Calculations on the HCOOH adsorbate on Rh(111) precovered with acetylacetonate (acac) at an areal density of 1.3 nm⁻² (1.57 nm² cell, acac: acetylacetonate) with RPBE//rev-vdW-DF2 (remark: the same calculation in rev-vdW-DF2 missed its lab check on clean surfaces) yield an adsorption energy (negative values indicate binding) of 0.05 eV.

Calculations on ScBr3 adsorbed on Al/Sc-terminated Al3Sc(111) precovered with 3.4 CH3CH(CH2)CH3 per nm² (1.16 nm² cell) with RPBE//rev-vdW-DF2 (remark: the same calculation in rev-vdW-DF2 missed its lab check on clean surfaces; the layer rearranges into a higher form than its reference, and a lower one may exist) yield an adsorption energy (negative values indicate binding) of 1.00 eV and an adsorption energy difference from the bare surface (positive if weaker) of 2.97 eV.

Calculations on (CH3)3CNH2(ads) on CO-precovered Ir(111) with a CO areal density of 7.8 × 10^14 cm⁻² (1.03 nm² of surface per periodic cell) with rev-vdW-DF2 (remark: this method missed its lab check on clean surfaces; the layer rearranges into a higher form than its reference, and a lower one may exist) yield an adsorption energy (negative values indicate binding) of -0.84 eV and an adsorption energy difference from the bare surface (positive if weaker) of 0.74 eV.

With r²SCAN+rVV10, we obtain for dimethylaminosilane (DMAS) adsorbed on a bare Ag(111) slab (associative (non-dissociative) adsorption at 0.87 nm⁻²) (remark: this method missed its lab check) an E_ads (negative for stable adsorption) of -0.82 eV.

Calculations on CF2 adsorbed on α-quartz SiO2(10-10) with 7.6 vicinal silanols per nm² (coverage 0.76 per nm², intact) with rev-vdW-DF2//r²SCAN+rVV10 (remark: the same calculation in r2SCAN+rVV10 missed its lab check; at best metastable, as a reacted form is lower in r2SCAN+rVV10) yield an E_ads (negative for stable adsorption) of -0.41 eV.

Calculations on TaCl5 adsorbed on Al-terminated Al3Ta(110) precovered with 17.2 H per nm² (1.4 nm² cell) with RPBE//rev-vdW-DF2 (remark: the same calculation in rev-vdW-DF2 missed its lab check on clean surfaces; the surface itself rearranges; it may split as it lands; the search may have missed a lower arrangement of the layer; may include a further rebuilding of the surface) yield an adsorption energy (negative values indicate binding) of -0.43 eV.

With rev-vdW-DF2//r²SCAN+rVV10, we obtain for AlEt3 adsorbed on amorphous HfO2 with 6.7 F per nm² (associative (non-dissociative) adsorption at 0.84 nm⁻²) (remark: not checked against measurements; one small patch, and a learned potential made the glass; counts from the monomer, though the vapour can be largely dimers; the surface is metastable, as it has a lower form) an E_ads (negative for stable adsorption) of -1.57 eV.

With optB88-vdW//rev-vdW-DF2, we obtain for SiH2Cl2 adsorbed on Ru/Si-terminated CsCl-type RuSi(110) precovered with 3.1 PF3 per nm² (0.97 nm² of surface per periodic cell) (remark: the same calculation in rev-vdW-DF2 missed its lab check on clean surfaces; it may split as it lands) an adsorption energy (negative values indicate binding) of -1.13 eV.

With r²SCAN+rVV10//rev-vdW-DF2, we obtain for MoO2Cl2 adsorbed on Si-terminated Mo3Si(110) with 17.7 × 10¹⁴ atoms/cm² of predeposited Si (1.35 nm² of surface per periodic cell) (remark: the same calculation in rev-vdW-DF2 missed its lab check on clean surfaces; the surface itself rearranges; the layer rearranges into a higher form than its reference, and a lower one may exist; an adsorbed state may be short-lived; the search may have missed a lower arrangement of the layer) an adsorption energy (negative values indicate binding) of -2.90 eV.

With optB88-vdW//rev-vdW-DF2, we obtain for chd adsorbed on Mo(110) precovered with 2.7 CH2CHCH2 per nm² (1.12 nm² cell, chd: 1,3-cyclohexadiene) (remark: the same calculation in rev-vdW-DF2 missed its lab check on clean surfaces) an adsorption energy (negative values indicate binding) of -1.79 eV and an adsorption energy difference from the bare surface (positive if weaker) of 0.66 eV.

Calculations on BCl3 on an a-Ta2O5 surface with an OH density of 4.7 nm⁻² (associative (non-dissociative) adsorption at 0.79 nm⁻²) with r²SCAN+rVV10 (remark: not checked against measurements; one small patch, and a learned potential made the glass; the surface is metastable, as it has a lower form) yield an E_ads (negative for stable adsorption) of -1.66 eV.

Calculations on Ni(tmeda)Cl2 adsorbed on Ni/Si-terminated NiSi(111) precovered with 7.8 Ni per nm² (1.54 nm² cell, tmeda: tetramethylethylenediamine) with rev-vdW-DF2 (remark: this method missed its lab check on clean surfaces; an adsorbed state may be short-lived; it may split as it lands) yield an adsorption energy (negative values indicate binding) of -2.76 eV.

Calculations on CO2 adsorption on Si(100)-2×1 with a single F on each atom of every dimer (associative (non-dissociative) adsorption at 0.85 nm⁻²) with HSE06-D3//r²SCAN+rVV10 (remark: not checked against measurements; at best metastable, as a reacted form is lower in r2SCAN+rVV10) yield an E_ads (negative for stable adsorption) of -0.33 eV.

Calculations on HCOOH adsorbed on O-precovered Ru(10-15) with 8.9 O atoms per nm² (1.35 nm² of surface per periodic cell) with r²SCAN+rVV10//rev-vdW-DF2 (remark: the same calculation in rev-vdW-DF2 missed its lab check on clean surfaces; the search may have missed a lower arrangement of the layer) yield an adsorption energy (negative values indicate binding) of -1.18 eV.

With RPBE-D3//r²SCAN+rVV10, we obtain for CF2 adsorbed on fluorinated α-Al2O3(1-102), with 8.2 terminal F and 8.2 bridging F per nm² (coverage 0.82 per nm², intact) (remark: not checked against measurements; the surface is metastable, as it has a lower form; a bond of the surface opens) an E_ads (negative for stable adsorption) of -1.30 eV.

Calculations on adsorption system of MoCl5 on hydroxylated In2O3(111) (bixbyite), 3.4 bridging OH nm^-2 (associative (non-dissociative) adsorption at 0.56 nm⁻²) with HSE06-D3//r²SCAN+rVV10 (remark: not checked against measurements; partly dissociated, with a bond stretched by over 18%; at best metastable, as a reacted form is lower in r2SCAN+rVV10; a bond of the surface opens) yield an E_ads (negative for stable adsorption) of -4.02 eV.

Calculations on SF6 adsorbed at the bare (0001) face of β-Si3N4 (associative (non-dissociative) adsorption at 0.67 nm⁻²) with r²SCAN+rVV10 (remark: not checked against measurements; the surface is metastable, as it has a lower form; at best metastable, as a reacted form is lower in r2SCAN+rVV10) yield an E_ads (negative for stable adsorption) of -0.45 eV.

With ωB97M-V//r²SCAN+rVV10, we obtain for PH3 on a free-standing MoSe2 monolayer (associative (non-dissociative) adsorption at 0.66 nm⁻²) (remark: not checked against measurements) an E_ads (negative for stable adsorption) of -0.22 eV.

With HSE06-D3//r²SCAN+rVV10, we obtain for HfCp(NMe2)3 adsorbed on GaN(0001), with OH on three in four of the top Ga atoms and H2O on the rest (associative (non-dissociative) adsorption at 0.95 nm⁻²) (remark: not checked against measurements; the slab has an unscreened polarization field; the surface is metastable, as it has a lower form) an E_ads (negative for stable adsorption) of -0.81 eV.

Calculations on Si2H6 adsorbed on Si-terminated CoSi2(111) precovered with 0.7 iPr-dad per nm² (1.49 nm² cell, iPr-dad: 1,4-diisopropyl-1,4-diazabutadiene) with optB88-vdW//rev-vdW-DF2 (remark: the same calculation in rev-vdW-DF2 missed its lab check on clean surfaces) yield an adsorption energy (negative values indicate binding) of -0.57 eV.

Calculations on Br-precovered (8.8 atoms/nm²), Si-terminated C54-TiSi2(111) with adsorbed SiH3N(CH3)2 (1.36 nm² of surface per periodic cell) with r²SCAN+rVV10//rev-vdW-DF2 (remark: the same calculation in rev-vdW-DF2 missed its lab check on clean surfaces; the surface itself rearranges; an adsorbed state may be short-lived; it may split as it lands; the layer has a lower arrangement that the search missed; may include a further rebuilding of the surface; the layer is metastable) yield an adsorption energy (negative values indicate binding) of -0.47 eV.

With optB88-vdW//rev-vdW-DF2, we obtain for RhF3 adsorbed on Al/Rh-terminated RhAl(110) precovered with 3.0 Cl per nm² (1.01 nm² cell) (remark: the same calculation in rev-vdW-DF2 missed its lab check on clean surfaces) an adsorption energy (negative values indicate binding) of -5.99 eV.

With RPBE-D3//r²SCAN+rVV10, we obtain for HBr adsorbed on bare 4H-SiC(11-20) (coverage 0.93 per nm², intact) (remark: the same calculation in r2SCAN+rVV10 missed its lab check; at best metastable, as a reacted form is lower in r2SCAN+rVV10) an E_ads (negative for stable adsorption) of -0.55 eV.

Calculations on AlH(CH3)2* on Al3Ti(110) (Al-terminated) with 6.4 I per nm² pre-adsorbed (1.4 nm² of surface per periodic cell) with r²SCAN+rVV10//rev-vdW-DF2 (remark: the same calculation in rev-vdW-DF2 missed its lab check on clean surfaces; the surface itself rearranges; the layer rearranges into a lower form than its reference; an adsorbed state may be short-lived; the layer has a lower arrangement that the search missed) yield an adsorption energy (negative values indicate binding) of -1.06 eV.

Calculations on SiCl4 adsorbed on the silicon-terminated (112) face of tetragonal MoSi2 already carrying 16.9 silicon adatoms per square nanometer (1.24 nm² of surface per periodic cell) with RPBE//rev-vdW-DF2 (remark: the same calculation in rev-vdW-DF2 missed its lab check on clean surfaces; the surface itself rearranges; the layer rearranges into a lower form than its reference; the layer has a lower arrangement that the search missed) yield an adsorption energy (negative values indicate binding) of 0.29 eV and an adsorption energy difference from the bare surface (positive if weaker) of 0.07 eV.

Calculations on O3/GaAs(100)-(2×2), As dimers with one H apiece (associative (non-dissociative) adsorption at 0.78 nm⁻²) with r²SCAN+rVV10 (remark: not checked against measurements; at best metastable, as a reacted form is lower in r2SCAN+rVV10; a bond of the surface opens) yield an E_ads (negative for stable adsorption) of -2.43 eV.

With ωB97M-V//r²SCAN+rVV10, we obtain for octafluorocyclobutane adsorbed on fluorinated rutile TiO2(110), with 5.2 terminal F and 5.2 bridging F per nm² (associative (non-dissociative) adsorption at 0.87 nm⁻²) (remark: not checked against measurements; depends on the slab's thickness; the surface is metastable, as it has a lower form) an E_ads (negative for stable adsorption) of -0.43 eV.

With RPBE-D3//r²SCAN+rVV10, we obtain for MoF6 adsorbed on fluorinated bixbyite Y2O3(111) with 3.1 bridging F per nm² (associative (non-dissociative) adsorption at 0.52 nm⁻²) (remark: not checked against measurements; partly dissociated, with a bond stretched by over 18%; a bond of the surface opens) an E_ads (negative for stable adsorption) of -1.92 eV.

Calculations on ZnEt2 adsorbed on Ge(100)-(2×1), with one SH and one H on each dimer, and every SH on the same side of the row (associative (non-dissociative) adsorption at 0.78 nm⁻²) with r²SCAN+rVV10 (remark: not checked against measurements; at best metastable, as a reacted form is lower in r2SCAN+rVV10) yield an E_ads (negative for stable adsorption) of -0.68 eV.

With optB88-vdW//rev-vdW-DF2, we obtain for AlH(CH3)2 adsorbed on Al-terminated γ-TiAl(110) precovered with 10.2 CH3 per nm² (1.37 nm² of surface per periodic cell) (remark: the same calculation in rev-vdW-DF2 missed its lab check on clean surfaces; the surface itself rearranges; an adsorbed state may be short-lived; it may split as it lands; the layer has a lower arrangement that the search missed; may include a further rebuilding of the surface) an adsorption energy (negative values indicate binding) of -0.62 eV.

Calculations on AlI3 adsorbed on Al-terminated θ-CuAl2(001) precovered with 8.2 Cl per nm² (1.46 nm² cell) with optB88-vdW//rev-vdW-DF2 (remark: the same calculation in rev-vdW-DF2 missed its lab check on clean surfaces; the surface itself rearranges; the layer rearranges into a higher form than its reference, and a lower one may exist) yield an adsorption energy (negative values indicate binding) of -1.27 eV.

With rev-vdW-DF2//r²SCAN+rVV10, we obtain for C2H4 adsorbed at the bare (010) face of β-Ga2O3 (associative (non-dissociative) adsorption at 0.73 nm⁻²) (remark: the surface is metastable, as it has a lower form; a bond of the surface opens) an E_ads (negative for stable adsorption) of -1.87 eV.